Simulation summary

DFT-r2SCAN predicts that P substituting for C in HfZr3CN3 (P3m1) (1 in 4) has a cell length a of 3.222 Å, a c-axis lattice parameter of 11.13 Å, an average nearest-neighbor distance at the 6-coordinate dopant site of 2.449 Å and an atomic volume change ΔΩ/Ω_0 of 2.621 %. DFT-PBEsol predicts that La1 O8 V2 Y1 (I-4m2) has a cell length a of 7.267 Å, a c-axis lattice parameter of 6.362 Å, a D_calc of 4.524 g/cm3, a mean nearest-neighbour distance of 1.819 Å and a minimum interatomic distance of 1.706 Å. DFT-PBEsol gives oxygen incorporated on the nitrogen sublattice (O_N) in B1 C2 N1 (P2221) (under -0.8% of biaxial strain in the (010) plane, 1 in 8) a cell length a of 3.553 Å, a unit cell dimension b of 3.673 Å, a c-axis lattice parameter of 3.559 Å, an average nearest-neighbor distance at the 4-coordinate dopant site of 1.712 Å and an atomic volume change ΔΩ/Ω_0 of 0.933 %. DFT-PBEsol predicts that Pb3S2Se (P-3m1) has a cell length a of 4.212 Å, a c-axis lattice parameter of 10.33 Å, a D_calc of 7.999 g/cm3, a mean nearest-neighbour distance of 2.967 Å and a minimum interatomic distance of 2.953 Å. DFT-PBE predicts that In3P2Sb (P3m1) has a cell length a of 4.369 Å, a c-axis lattice parameter of 10.75 Å, a D_calc of 4.933 g/cm3, a mean nearest-neighbour distance of 2.624 Å and a minimum interatomic distance of 2.571 Å. PBE+D3(BJ) gives In1 Nb1 S2 Se2 (Pm) a cell length a of 5.796 Å, a unit cell dimension b of 3.569 Å, a c-axis lattice parameter of 6.654 Å, a D_calc of 5.187 g/cm3, a mean nearest-neighbour distance of 2.521 Å and an average distance from In to its 6 nearest neighbors of 2.704 Å. In the lab, LiCl (Fm-3m) shows a = 5.14 Å (rock-salt, 323 K, salt in PDMS foam, dry N2, partly dehydrated, in situ XRD) and a density of 2.068 g/cm³ (single crystal, 295 K). DFT-PBE predicts that rock salt LiCl has a cell length a of 5.142 Å, a D_calc of 2.071 g/cm3, a mean nearest-neighbour distance of 2.571 Å and a minimum interatomic distance of 2.571 Å. DFT-PBEsol gives Ga2 In1 P3 (I-4m2) a cell length a of 3.938 Å, a c-axis lattice parameter of 16.83 Å, a D_calc of 4.417 g/cm3, a mean nearest-neighbour distance of 2.394 Å and a minimum interatomic distance of 2.368 Å.